First-principles data

Zn_Cd in CdB2GeO6 [R-3] (substitution level 1/4) was studied in GW (G0W0 from r2SCAN), where its computed largest eigenvalue gap in the neighborhood of the Fermi level equals 6.223 eV and its computed energy separation between the highest filled and lowest empty states equals 6.223 eV.
Within PET-OMat-S (machine-learned potential), Y substituting for Sr in orthorhombic SrSnO3 [Pnma] (1 in 8) is found to have an energy of substitution of -1.37 eV.
Cd4HgSeTe4 [Imm2] was studied in rev-vdW-DF2 (remark: doubtful: it includes the strain energy of another functional's geometry), where its ΔHf equals -0.34 eV per atom.
Within vdW-DF3-opt1, the (101) surface of MoCuAl4 [P4/mmm] (13.5 Å film) (remark: doubtful: the cells may differ in a second way, such as a distortion that only some of them made, so their differences needn't come from the stated change) is found to have a workfunction of 4.28 eV.
Within LDA, the NaZnAsO4 (100) surface [I-4] (5.1 Å thick layer) is found to have a computed band gap of 3.06 eV.
Within PBEsol, a neutral Al-on-Ir antisite in IrAgCu2Al4 [P3m1] (32-atom cell, from the pure elements) is found to have a formation energy of 3.06 eV.
the beta-CsBiS2 (001) surface [P2_1/c] (10.8 Å thick layer) was studied in HSE06, where its computed direct band gap equals 2.613 eV. In the lab, bulk CsBiS2 (β, CsSbS2 type, P21/c) shows a band gap of 1.43 eV.
Within PBEsol, the (100) surface of Tb2Pd2In [P4/mbm] (3.8 Å film) is found to have a density of electronic states g(E) within roughly 0.2 eV on either side of the Fermi level of 3.628 states/eV per atom, a spin polarization ratio near the Fermi energy of -82.94 % and a highest spin magnetic moment among all atomic sites of 5.702 μB.
A neutral In vacancy (site 1 of 3) in SrPd6In6 [C2/m] (26-atom cell) was studied in HSE06, where its density of electronic states g(E) within roughly 0.4 eV on either side of the Fermi level equals 0.372 states/eV per atom.
Within r2SCAN, neutral Te_i in Hg2Zn3Te5 [Cm] (supercell size: 30 atoms, reference: pure elements) is found to have a formation energy of 1.96 eV.
Zr3Ga3Al [C2/m] was studied in PET-MAD-S 1.6 (machine-learned potential), where its average volume per atom equals 18.6 Å³ per atom.
Mo2Cr3C2 [C2/m] was studied in r2SCAN, where its ΘD (elastic) equals 647.6 K.
Within rev-vdW-DF2, a sheet of Hf3S3Se2Te [Cm] (number of layers: 2) is found to have a computed band gap of 0.00 eV.
Within PET-OMat-S (machine-learned potential), MgLaNi2Ga2 [P-3m1] is found to have an average volume per atom of 18.3 Å³ per atom.
Nb_Hf in Ba3Hf2ZrO9 [P-3m1] (substitution level 1/6) was studied in r2SCAN, where its computed largest eigenvalue gap in the neighborhood of the Fermi level equals 3.432 eV and its computed energy separation between the highest filled and lowest empty states equals 0.000 eV.
the ZrAu2Ga (110) surface [Fm-3m] (4.6 Å thick layer) was studied in GAM, where its E_surf equals 0.95 J/m2.